First-principles data

Compound; System; Theory; Atomic spin population (Voronoi partitioning) [electrons]
Si (elemental silicon); substitutional Zn paired with interstitial O, charge -1, spin 1/2, about Cs symmetry, nucleus: Si with 4 Si at 2.32 to 2.37 Å, 2.32 Å from the atom with the most spin, mean of 2 alike; r2SCAN on HSE06 geometries; 0.029